DFT results

## MeOH adsorbed on bare InP(110), coverage 0.68 per nm², intact
r2SCAN+rVV10 results
Bader charge on the adsorbate (net, positive for electron loss): 0.00 e
adsorption-induced change in vacuum level, ΔE_vac: -0.39 eV

## BCl2 adsorbed on Rh(211)
rev-vdW-DF2 results
remark: some starts fell apart, so it may be short-lived
Bader charge on the adsorbate (net): -0.16 e
ΔWF on adsorption, 1.07 nm² per adsorbate: -0.06 eV
wavenumber of the stiffest harmonic adsorbate mode: 614 cm⁻¹

## N2H4(ads) on O-precovered Mo(110) with an O areal density of 6.2 × 10^14 cm⁻², cell cross-section 1.12 nm^2
rev-vdW-DF2 results
Bader charge on the adsorbate (net): 0.14 e
change in work function due to adsorption: -1.21 eV
wavenumber of the stiffest harmonic adsorbate mode: 3383 cm⁻¹

## ZrCp(NMe2)3 adsorbed on bare α-Al2O3(0001), undissociated, 0.73 molecules/nm²
r2SCAN+rVV10 results
remark: partly dissociated, with a bond stretched by over 18%; at best metastable, as a reacted form is lower in r2SCAN+rVV10
Bader charge on the adsorbate (net, positive for electron loss): -0.17 e
adsorption-induced change in vacuum level, ΔE_vac: -0.55 eV

## Ta(HF)(NH)F adsorbed on N-terminated ε-TaN(10-11)
rev-vdW-DF2 results
Bader charge on the adsorbate (net): 0.22 e
ΔWF on adsorption, 1.12 nm² per adsorbate: 0.06 eV
wavenumber of the stiffest harmonic adsorbate mode: 3423 cm⁻¹

## CH3N(C)CH2CN(CH2)CH3 on Ni(111)
rev-vdW-DF2 results
Bader charge on the adsorbate (net): -0.62 e
ΔWF on adsorption, 0.85 nm² per adsorbate: -1.75 eV
wavenumber of the stiffest harmonic adsorbate mode: 3036 cm⁻¹

## Co(PF3)4 on Co/Si-terminated CoSi(100) in the presence of preadsorbed silicon (12.8 × 10¹⁴ atoms/cm²), cell cross-section 1.56 nm^2
rev-vdW-DF2 results
Bader charge on the adsorbate (net): -0.29 e
change in work function due to adsorption: 0.03 eV
wavenumber of the stiffest harmonic adsorbate mode: 873 cm⁻¹

## benzaldehyde adsorbed on TiN(111), with a full layer of O in the places of the next N, undissociated, 1.08 molecules/nm²
r2SCAN+rVV10 results
remark: an idealized termination; a bond of the surface opens
Bader charge on the adsorbate (net, positive for electron loss): -0.15 e
adsorbate-induced work function change: -1.44 eV

## cyclo[C(CH3)(O)CHCHCHCH] adsorbed on Ru(0001)
rev-vdW-DF2 results
Bader charge on the adsorbate (net): -0.77 e
ΔWF on adsorption, 1.02 nm² per adsorbate: -0.78 eV
wavenumber of the stiffest harmonic adsorbate mode: 3056 cm⁻¹

## P2 adsorbate on Al3Ta(110), Al-terminated
rev-vdW-DF2 results
Bader charge on the adsorbate (net): -2.48 e
ΔWF on adsorption, 1.4 nm² per adsorbate: 0.26 eV
wavenumber of the stiffest harmonic adsorbate mode: 383 cm⁻¹

## SiCl2CH3 bound to the Si-terminated (210) face of HfSi (unit cell with b < c < a)
rev-vdW-DF2 results
Bader charge on the adsorbate (net): -0.74 e
ΔWF on adsorption, 1.07 nm² per adsorbate: 0.00 eV
wavenumber of the stiffest harmonic adsorbate mode: 3033 cm⁻¹

## Si3H8 on the Si-terminated (10-12) surface of TaSi2 precovered with 6.5 I/nm², cell cross-section 1.53 nm^2
rev-vdW-DF2 results
remark: the surface itself rearranges; an adsorbed state may be short-lived; it may split as it lands; the search may have missed a lower arrangement of the layer
Bader charge on the adsorbate (net): -0.02 e
change in work function due to adsorption: -0.04 eV
wavenumber of the stiffest harmonic adsorbate mode: 2155 cm⁻¹

## cyclo-[CH2CH2CH2CH2CH] on Si-terminated NiSi2(111)
rev-vdW-DF2 results
Bader charge on the adsorbate (net): -0.60 e
ΔWF on adsorption, 1.15 nm² per adsorbate: -0.34 eV
wavenumber of the stiffest harmonic adsorbate mode: 2996 cm⁻¹

## Ir(EtCp) adsorbed on Ir(211)
rev-vdW-DF2 results
Bader charge on the adsorbate (net): -0.03 e
ΔWF on adsorption, 1.09 nm² per adsorbate: -1.16 eV
wavenumber of the stiffest harmonic adsorbate mode: 3112 cm⁻¹

## SiH3SiHSiH3/NiSi(111) (Ni/Si termination, Cp precoverage 1.9 nm⁻²), cell cross-section 1.54 nm^2
rev-vdW-DF2 results
Bader charge on the adsorbate (net): -0.15 e
change in work function due to adsorption: 0.37 eV
wavenumber of the stiffest harmonic adsorbate mode: 2142 cm⁻¹

## AlCpI adsorbed on Al/Ni-terminated NiAl(110)
rev-vdW-DF2 results
remark: some starts fell apart, so it may be short-lived
Bader charge on the adsorbate (net): 0.27 e
ΔWF on adsorption, 0.94 nm² per adsorbate: -0.38 eV
wavenumber of the stiffest harmonic adsorbate mode: 3138 cm⁻¹